Simulation summary

CoBiS4 [C2/m, monoclinic] was studied in rVV10, where its formation energy per atom equals -0.26 eV atom⁻¹.
Within r²SCAN, Ta2VN3 [P63/mmc, hexagonal] is found to have a formation energy per atom of -1.08 eV atom⁻¹.